Calculations on FrK2Ag3Bi2 [R-3m] with r²SCAN+rVV10 yield a per-atom electron population of the occupied Bi(6p) states of 4.3 and an occupied Bi 6p band centre relative to the VBM of -1.12 eV.
Calculations on Cl6Na2TlY [R-3, No. 148] with r²SCAN+rVV10 yield an electric field gradient (EFG) Vzz at sodium nuclei of 0.21 ×10²¹ V/m², a Na-site field-gradient asymmetry parameter of 0.00, a magnitude of CQ(Na) of 0.540 MHz, a highest ν_NQR(Na) of 0.270 MHz, an electric field gradient (EFG) Vzz at thallium nuclei of 3.33 ×10²¹ V/m² and a Tl-site field-gradient asymmetry parameter of 0.00.
Calculations on La3Pt4P4 [Immm] with DFT-r2SCAN yield an imaginary part of the dielectric constant due to interband transitions at 3 eV of 10 and an imaginary part of the dielectric constant due to interband transitions at 5 eV of 8.2.
With DFT-r2SCAN, we obtain for O6RhSr2Zr [Fm-3m, No. 225] an average rhodium spin moment with its induced spin polarisation included of 1 μB.
Calculations on BaRu4Si4 [P42/n] with DFT-r2SCAN yield an imaginary part of the dielectric constant due to interband transitions at 3 eV of 12 and an imaginary part of the dielectric constant due to interband transitions at 5 eV of 9.4.
Calculations on La2SiZn2 [C2/m, No. 12] with DFT-r2SCAN yield a La 5d partial density of states at the Fermi level per eV per La atom of 1.20, a La 4f partial density of states at the Fermi level per eV per La atom of 0.086, a Zn 3d partial density of states at the Fermi level per eV per Zn atom of 0.012 and a Si 3p partial density of states at the Fermi level per eV per Si atom of 0.16.
Calculations on C14H16CuN2O6 [P21/c, No. 14] with r²SCAN+rVV10 yield a magnitude of CQ(Cu) of 81.0 MHz and a highest ν_NQR(Cu) of 40.6 MHz.
Calculations on FeNiSi4 [R-3m, No. 166] with DFT-r2SCAN yield a shear modulus of 74.3 GPa, a modulus of elasticity of 197 GPa, a ν of 0.32, a density of 4.93 g/cc, a bulk modulus −V(∂P/∂V) of 187 GPa and a universal anisotropy index A^U of 0.65.
With r²SCAN+U, we obtain for F5Fr3OV [I4mm, No. 107] an average vanadium spin moment with its induced spin polarisation included of 1 μB.
Calculations on Ga5Mn2Ta [I4/mmm, No. 139] with DFT-r2SCAN yield a ħω_p of 3.68 eV, a root mean square (RMS) electron velocity on the Fermi surface of 4.32 ×10⁵ m/s, a product of electrical resistivity ρ and carrier mean free path λ of 16.9 ×10⁻¹⁶ Ω m², a minimum plasma frequency of 3.26 eV, a ħω_p (max) of 3.87 eV and a ρλ along the most favorable axis of 15.1 ×10⁻¹⁶ Ω m².
Calculations on AmO8Sr6 [Fm-3m, No. 225] with DFT-r2SCAN yield a ΔE_hull of 39 meV per atom, an E_coh of 5.37 eV atom⁻¹, a density of 5.52 g/cc and a formation energy per atom including spin-orbit coupling of -3.014 eV atom⁻¹.
Calculations on C16H15N3O4 [P-1, No. 2] with r²SCAN+rVV10 yield a per-atom electron population of the occupied N(2p) states of 3.1 and an occupied N 2p band centre relative to the VBM of -6.25 eV.